BaSrRu2O6 (space group I-42m), point defect Sb(Ru), substituted fraction x = 1/6 / r2SCAN+D3(BJ) / substitution energy E_sub -1.14 eV
SrMgGe (space group Pnma), point defect P(Ge), substituted fraction x = 1/8 / LAK (remark: doubtful: it includes the strain energy of another functional's geometry) / substitution energy E_sub -0.64 eV
La3Se4 (space group I-43d), point defect Ba(La), substituted fraction x = 1/12 / r2SCAN meta-GGA / substitution energy E_sub -0.30 eV
keithconnite (Pd20Te7), point defect Ag(Pd) (site 3 of 4), substituted fraction x = 1/20 / vdW-DF-cx (remark: doubtful: it includes the strain energy of another functional's geometry) / substitution energy E_sub 0.25 eV
BaSrZnAl (space group R3m), La substituting for Sr, 1 in 7 / r2SCAN+SOC / substitution energy E_sub 0.02 eV
chalcopyrite zinc tin antimonide, point defect Cr(Sn), substituted fraction x = 1/8 / r2SCAN+rVV10 (remark: doubtful: it includes the strain energy of another functional's geometry) / substitution energy E_sub 1.24 eV
Cu2ZnSnS4 (CZTS) (space group I-42m), point defect Rh(Zn), substituted fraction x = 1/4 / MACE-MPA-0 (machine-learned potential) / substitution energy E_sub 1.68 eV
PuIr2 (space group Fd-3m), Hf substituting for Pu, 1 in 8 / DFT (PBEsol) / substitution energy E_sub 0.30 eV
Cd5Zn5S8Te2 (space group P1), point defect Sb(Cd) (site 5 of 5), substituted fraction x = 1/10 / DFT-LDA (remark: doubtful: it includes the strain energy of another functional's geometry) / substitution energy E_sub 2.51 eV
ordered Hf0.5Ti1.5Al (space group P-3m1), point defect Ga(Al), substituted fraction x = 1/12 / r2SCAN+rVV10 / substitution energy E_sub -0.30 eV
Zn3Al2Sn3N8 (space group P-4), point defect Ga(Al) (site 2 of 2), substituted fraction x = 1/4 / DFT-LDA (remark: doubtful: it includes the strain energy of another functional's geometry) / substitution energy E_sub 1.86 eV
BaSi2 (space group P4332), Re substituting for Si, 1 in 16 / HSE06 hybrid DFT (remark: doubtful: it includes the strain energy of another functional's geometry) / substitution energy E_sub 2.05 eV
hexagonal gallium(III) sulfide (space group P6_1), point defect Se(S) (site 1 of 3), substituted fraction x = 1/18 / r2SCAN meta-GGA / substitution energy E_sub 0.28 eV
Sr2Ni2As2N (space group C2/m), Ge substituting for As, 1 in 8 / mBEEF (remark: doubtful: it includes the strain energy of another functional's geometry) / substitution energy E_sub 0.62 eV
Mg15Sb (space group P-6m2), point defect Cu(Mg) (site 2 of 5), substituted fraction x = 1/45 / HSE06 hybrid DFT (remark: doubtful: it includes the strain energy of another functional's geometry) / substitution energy E_sub 0.15 eV
VPd5As (space group P4/mmm), point defect Zn(Pd) (11-fold site), substituted fraction x = 1/20 / HSE06 hybrid DFT / substitution energy E_sub 0.60 eV
ScIn2N3 (space group P-3m1), Hf substituting for Sc, 1 in 4 / r2SCAN meta-GGA (remark: doubtful) / substitution energy E_sub 1.28 eV
CdAl4As4Se (space group R3m), point defect Te(As) (site 1 of 4), substituted fraction x = 1/16 / PET-OMat-S (machine-learned potential) / substitution energy E_sub 0.24 eV
Cd7Se2Te5 (space group R3m), Au substituting for Cd (site 4 of 7), 1 in 21 / MACE-MPA-0 (machine-learned potential) / substitution energy E_sub 1.29 eV
CaNi2Ga (space group C2/m), point defect Ti(Ca) (20-fold site), substituted fraction x = 1/9 / HSE06 hybrid DFT (remark: doubtful: it includes the strain energy of another functional's geometry) / substitution energy E_sub 0.94 eV
MgInAlSe4 (space group I-4), point defect Si(Al), substituted fraction x = 1/8 / r2SCAN+D3(BJ)-ATM / substitution energy E_sub 2.93 eV
Ga7Te10 (space group R32), point defect Ge(Te) (site 1 of 5), substituted fraction x = 1/20 / DFT (PBEsol) / substitution energy E_sub 1.53 eV
ordered Ge0.75Si0.25 (space group Pmc2_1), point defect As(Ge) (site 3 of 3), substituted fraction x = 1/24 / PET-MAD-S 1.6 (machine-learned potential) / substitution energy E_sub 0.26 eV
La2InBi5 (space group Cmmm), point defect Ag(In), substituted fraction x = 1/4 / r2SCAN meta-GGA (remark: doubtful) / substitution energy E_sub 0.24 eV
TiTaRu6 (space group P4/mmm), point defect Pd(Ru) (next to 8 Ru and 4 Ti), substituted fraction x = 1/24 / DFT (PBEsol) / substitution energy E_sub -0.19 eV
Hf3AlN2 (space group P6_3/mmc), point defect Zn(Al), substituted fraction x = 1/8 / DFT (PBEsol) / substitution energy E_sub 0.85 eV
Sc2FeCo3 (space group R-3m), point defect Ni(Fe), substituted fraction x = 1/4 / BEEF-vdW (remark: doubtful: it includes the strain energy of another functional's geometry) / substitution energy E_sub -0.06 eV
NaCuCdS2 (space group P3m1), point defect Ag(Cd), substituted fraction x = 1/9 / r2SCAN meta-GGA (remark: doubtful) / substitution energy E_sub 0.79 eV
SrZnO2 (space group R-3m), N substituting for O, 1 in 14 / DFT (PBEsol) / substitution energy E_sub 5.13 eV
Mg3TiRh4 (space group P4/mmm), point defect Cu(Rh), substituted fraction x = 1/16 / r2SCAN meta-GGA / substitution energy E_sub 0.86 eV
D024 TiPd3 (space group P6_3/mmc), point defect Li(Pd) (site 2 of 2), substituted fraction x = 1/36 / BEEF-vdW / substitution energy E_sub 0.57 eV
TiRhCuSn (space group F-43m), point defect Hf(Ti), substituted fraction x = 1/8 / DFT-LDA (remark: doubtful: it includes the strain energy of another functional's geometry) / substitution energy E_sub -0.18 eV